Crystal  Space group  Theory  Result
Nb3Co5  Cmmm  r²SCAN  electrons per atom (filled shells, Nb 4d) 4.4; band centre from the Fermi level (filled shells, Nb 4d) -2.87 eV; electrons per atom (filled shells, Co 3d) 7.7; band centre from the Fermi level (filled shells, Co 3d) -2.58 eV
Ca3GdSb3  Cc, monoclinic  r²SCAN+rVV10  field gradient Vzz (Gd) -3.53 ×10²¹ V/m²; field gradient's asymmetry (Gd) 0.37; quadrupole coupling size (Gd) 108 MHz; highest NQR line (Gd) 55.4 MHz